* CaAgZnSi<sub>2</sub> (I-4m2, no. 119), under biaxial strain of -1.5% in the (001) plane: DFT (LDA) theoretical band gap 0.0 eV
* NaAg4Cl5 (I4/mmm), +1.5% uniaxial strain along [001], other dimensions held: DFT-HSE06 theoretical band gap 2.6 eV
* Ga<sub>5</sub>Al<sub>2</sub>As<sub>4</sub>Sb<sub>3</sub> (R3m, no. 160), (10-10) plane strained biaxially by -1.5%, remaining dimensions unchanged: HISS theoretical band gap 0.7 eV
* TiMoC (R-3m, no. 166): DFT-HSE06 theoretical band gap 0.0 eV
* Cd2Hg3ZnS6 (Cm): DFT-HSE06 theoretical band gap 1.2 eV
* TiRhAl<sub>2</sub> (P-6m2, no. 187), fixed TiAgAl<sub>2</sub> cell: LAK theoretical band gap 0.0 eV
* BaCa<sub>2</sub>Ag (P4/mmm, no. 123): HISS+SOC theoretical band gap 0.0 eV
* K<sub>2</sub>Na<sub>2</sub>SeTe (P4mm, no. 99): DSH theoretical band gap 3.6 eV